DFT results

Within DFT (PBE), ZrGeSi₂O₈ in P2/m is found to have a ⟨d⟩ from the Zr site to its 6 NNs of 2.074 Å.
HfTiZr₂S₈ in C2/m was studied in r2SCAN meta-GGA, where its ⟨d⟩ from the Zr site to its 6 NNs equals 2.564 Å.
Within PBE+D3(BJ), ZrSnSe4 in P2/m is found to have a ⟨d⟩ from the Zr site to its 6 NNs of 2.700 Å.
Within PBE+D3(BJ), Zr₃S₂Se₄ in C2/m is found to have a ⟨d⟩ from the Zr site to its 6 NNs of 2.642 Å.
Sr₂ZrRuO₆ in C2/m was studied in DFT (PBEsol), where its ⟨d⟩ from the Zr site to its 6 NNs equals 2.065 Å.
Zr2TiS6 in C2/m was studied in rev-vdW-DF2, where its ⟨d⟩ from the Zr site to its 6 NNs equals 2.553 Å.
ZrSSe in P2₁/m was studied in r²SCAN+D3(BJ), where its ⟨d⟩ from the Zr site to its 6 NNs equals 2.626 Å.
Within rev-vdW-DF2, W₂Zr₂SeTe₇ in Pm is found to have a ⟨d⟩ from the Zr site to its 6 NNs of 2.853 Å.
ZrSnS4 in P2/m was studied in r²SCAN+rVV10, where its ⟨d⟩ from the Zr site to its 6 NNs equals 2.579 Å.
Within rVV10, MoZr₂Se₆ in C2/m (remark: not the ground state) is found to have a ⟨d⟩ from the Zr site to its 6 NNs of 2.708 Å.
HfZrSe₄ in Pc was studied in DFT (PBEsol), where its ⟨d⟩ from the Zr site to its 6 NNs equals 2.716 Å.
ZrPtS₂Te₂ in Cm was studied in DFT (PBEsol), where its ⟨d⟩ from the Zr site to its 6 NNs equals 2.725 Å.
Within DFT (PBEsol), ZrSn₃S₆Se₂ in Cm is found to have a ⟨d⟩ from the Zr site to its 6 NNs of 2.599 Å.
HfZr₂GeO₈ in Cm was studied in DFT (PBE), where its ⟨d⟩ from the Zr site to its 6 NNs equals 2.100 Å.
Within PBE+D3(BJ), Zr₄Se₃S₅ in Cm is found to have a ⟨d⟩ from the Zr site to its 6 NNs of 2.605 Å.
Within DFT (PBE), hafnium zirconate in C2/m is found to have a ⟨d⟩ from the Zr site to its 6 NNs of 2.107 Å.
Within DFT (PBEsol), Zr₃GeO₈ in C2/m is found to have a ⟨d⟩ from the Zr site to its 6 NNs of 2.091 Å.
ZrSn₂SiO₈ in C2/m was studied in DFT (PBE), where its ⟨d⟩ from the Zr site to its 6 NNs equals 2.113 Å.
Zr₄S₅TeSe₂ in Cm was studied in DFT (PBEsol), where its ⟨d⟩ from the Zr site to its 6 NNs equals 2.622 Å.
Within DFT (PBEsol), BaCaZr₂O₆ in Pm is found to have a ⟨d⟩ from the Zr site to its 6 NNs of 2.090 Å.
Within r²SCAN+D3(BJ), TaZrS₄ in P2/m is found to have a ⟨d⟩ from the Zr site to its 6 NNs of 2.552 Å.